## Si, technetium in an interstitial position, charge -1, spin 1, about Td symmetry, nucleus: Si with 4 Si at 2.31 to 2.38 Å and 1 Tc at 2.46 Å, 2.46 Å from the atom with the most spin, mean of 4 alike
PBEsol on HSE06 geometries results
remark: sensitive to the k-mesh
net unpaired spin inside the atomic Voronoi polyhedron: 0.124 electrons